MgCdPI (space group P3m1), +1% biaxial strain in the (0001) plane, other dimensions held / DFT (LDA) / strain energy 1.927 meV per atom / mean in-plane normal stress in the tension-positive convention 1.111 GPa
Sn$_{4}$As$_{3}$ (space group R$\bar{3}$m), uniaxial strain ∥ [1$\bar{1}$00]: +1.2% / DFT-PBEsol / strain energy 0.790 meV per atom / axial stress under uniaxial loading (tensile positive) 0.843 GPa
Mo2S3Se (space group P-3m1) / GFN1-xTB (tight binding) (remark: doubtful: it relaxed to a cell whose proportions differ from the given one's by over 8%) / electron band mass 0.89 m₀
Fe$_{2}$PCl (space group P4mm) / rev-vdW-DF2 / magnetic moment 1.06 μB per atom
YSc$_{2}$N$_{3}$ (space group I4/mmm), -2.25% biaxial strain parallel to (110), zero out-of-plane strain / AM05 / electronic DOS in a window of about ±0.2 eV centered on the Fermi energy 0.032 states/eV per atom / strain energy 20.10 meV per atom / mean in-plane normal stress in the tension-positive convention -12.22 GPa
Hf$_{3}$ZrO$_{8}$ (space group Pmm2), external pressure of 6 GPa / DFT (LDA) / volume 10.3 A^3/atom
Mn$_{2}$PCl (space group Cm) / MACE-MPA-0 (machine-learned potential) (remark: doubtful: it relaxed to a cell whose proportions differ from the given one's by over 8%) / formation enthalpy -0.45 eV per atom
HfWO$_{5}$ (space group I4mm), external pressure of 4.5 GPa / DFT-PBE / a-axis lattice constant 5.311 Å / lattice parameter c 9.423 Å / mass per unit volume 5.528 g/cm³ / mean nearest-neighbor separation 1.862 Å / shortest center-to-vertex distance in the O coordination polyhedron 1.808 Å / longest O bond length in the first coordination shell 2.008 Å
InGa$_{3}$Se$_{4}$ (space group P3m1), (0001) in-plane biaxial strain of +1% / PBE+D3(BJ) / a-axis lattice constant 3.875 Å / lattice parameter c 15.96 Å / mass per unit volume 5.122 g/cm³ / mean nearest-neighbor separation 2.524 Å / shortest center-to-vertex distance in the Ga coordination polyhedron 2.455 Å / longest Ga bond length in the first coordination shell 2.615 Å
Hg2Zn2S3Se (space group P3m1) / Stillinger-Weber (force field) / Voigt–Reuss–Hill shear modulus 26.68 GPa / VRH Young's modulus 71.75 GPa / elastic stiffness c11 112.3 GPa / elastic stiffness c12 59.15 GPa / elastic stiffness c13 56.79 GPa / elastic stiffness c33 124.6 GPa
SnBi$_{2}$Te$_{4}$, 2D sheet / PET-MAD-S 1.6 (machine-learned potential) / in-plane ⟨Y$_{2D}$⟩ 55.11 N/m
Li$_{3}$YBr$_{6}$ (space group Fm$\bar{3}$m) / DFT-PBEsol (remark: doubtful) / hole eff. mass (directional harmonic avg.) 1.143 m₀
cubic Rb$_{3}$Bi / LDA (VWN) / electronic DOS in a window of about ±0.2 eV centered on the Fermi energy 0.033 states/eV per atom
Hf2Zr2NbN5 (space group I4/mmm) / PET-OMat-S (machine-learned potential) / elastic stiffness c44 87.95 GPa / Poisson's ratio (Voigt–Reuss–Hill average) 0.291 / longitudinal wave velocity of the polycrystalline aggregate 6.540 km s⁻¹ / transverse elastic wave velocity in the polycrystal 3.548 km s⁻¹ / elastic Debye temperature θ$_{D}$ 518.6 K
Ni$_{4}$AgCuIn$_{2}$ (space group Pm) / PET-OMat-S (machine-learned potential) / lowest Γ-point phonon frequency excluding acoustic modes (imaginary reported as negative) 56.12 1/cm
SnGeSi$_{2}$O$_{8}$ (space group Cmm2), (100) in-plane biaxial strain of +0.8% / SevenNet-l3i5 (machine-learned potential) / volume 9.6 A^3/atom